Computed values

Calculations on the transition state of the gas-phase oxidative addition IrH(CO)3 + SiH2Cl2 → IrH(SiH2Cl)Cl(CO)3 (singlet path) with ωB97X-D3(BJ) yield a Si-Cl distance (breaking bond) of 2.19 Å, a Si-Cl Mayer bond order (breaking bond) of 0.88, a Ir-Si distance (forming bond) of 2.71 Å, a Ir-Si Mayer bond order (forming bond) of 0.35, a Ir-Cl distance (forming bond) of 2.49 Å and a Ir-Cl Mayer bond order (forming bond) of 0.33.

Calculations on the reactant complex of the gas-phase oxidative addition Rh(hfac)(CO) + SiH2Cl2 → Rh(SiH2Cl)(hfac)Cl(CO) (singlet; hfac: hexafluoroacetylacetonate) with ωB97X-D3(BJ) yield a Si-Cl distance (bond that the reaction breaks) of 2.10 Å, a Si-Cl Mayer bond order (bond that the reaction breaks) of 0.95, a Rh-Si distance (bond that the reaction forms) of 3.50 Å, a Rh-Si Mayer bond order (bond that the reaction forms) of 0.00, a Rh-Cl distance (bond that the reaction forms) of 2.38 Å and a Rh-Cl Mayer bond order (bond that the reaction forms) of 0.47.

With ωB97X-D3(BJ), we obtain for the entrance-channel complex of the gas-phase NiCl2 + SiH2Cl2 → NiHCl + SiHCl3 exchange reaction (triplet) a Si-Cl distance (bond that the reaction forms) of 3.16 Å and a Si-Cl Mayer bond order (bond that the reaction forms) of 0.11.

With ωB97X-D3(BJ), we obtain for the gas-phase insertion SiHCl3 + SiHCl → SiHCl2SiHCl2 a Si-Cl distance (broken bond, in the product) of 3.53 Å, a Si-Cl Mayer bond order (broken bond, in the product) of 0.03, a Si-Si distance (new bond in the product) of 2.32 Å, a Si-Si Mayer bond order (new bond in the product) of 0.90, a Si-Cl distance (new bond in the product) of 2.04 Å and a Si-Cl Mayer bond order (new bond in the product) of 1.18.

With ωB97X-D3(BJ), we obtain for the TiH3Cl···SiH3Cl product complex formed by gas-phase ligand exchange between TiH2Cl2 and SiH4 (singlet) a Si-Cl distance (bond that the reaction forms) of 2.10 Å and a Si-Cl Mayer bond order (bond that the reaction forms) of 0.98.

Calculations on the gas-phase oxidative addition of SiH2Cl2 to RuCl4 to form Ru(SiH2Cl)Cl5 with ωB97X-D3(BJ) yield a Si-Cl distance (reacting bond in the second reactant) of 2.04 Å, a Si-Cl Mayer bond order (reacting bond in the second reactant) of 1.18 and a Hirshfeld charge on the Si in the second reactant of 0.35 e.

Calculations on the SiCl(CH3)3···Al(CH3)2Cl product complex formed by gas-phase ligand exchange between SiCl2(CH3)2 and Al(CH3)3 (singlet) with ωB97X-D3(BJ) yield a Si-Cl distance (bond that the reaction breaks) of 3.83 Å, a Si-Cl Mayer bond order (bond that the reaction breaks) of 0.02, a Al-C distance (bond that the reaction breaks) of 3.91 Å, a Al-C Mayer bond order (bond that the reaction breaks) of 0.00, a Si-C distance (bond that the reaction forms) of 1.85 Å and a Si-C Mayer bond order (bond that the reaction forms) of 1.18.

Calculations on the transition state for gas-phase ligand exchange between SnCl4 and SiH(CH3)3 to give SnHCl3 and SiCl(CH3)3 (singlet path) with ωB97X-D3(BJ) yield a Si-Cl distance (forming bond) of 2.57 Å and a Si-Cl Mayer bond order (forming bond) of 0.46.

With ωB97X-D3(BJ), we obtain for the transition state for gas-phase ligand exchange between RhCl(CO)2 and SiF4 to give RhF(CO)2 and SiClF3 (singlet path, step 1 of 2) a Si-Cl distance (bond that the reaction forms) of 2.30 Å and a Si-Cl Mayer bond order (bond that the reaction forms) of 0.69.